Calculated properties

the Ni adatom on Ni/Si-terminated fluorite NiSi2(331) (ideal bulk truncation, energetically most favorable termination) was studied in r2SCAN + transition-state theory with r2SCAN vibrations (remark: this method missed its lab check on pure metals' adatoms; which defect holds an off-stoichiometry is unsure; a lower path may exist; this ideal face wouldn't be stable in equilibrium), where its log10(δD_s / cm³ s⁻¹) at 100 °C along [-110], stoichiometric crystal equals -48.7, its log10(δD_s / cm³ s⁻¹) at 300 °C along [-110], stoichiometric crystal equals -34.6 and its log10(δD_s / cm³ s⁻¹) at 400 °C along [-110], stoichiometric crystal equals -30.7.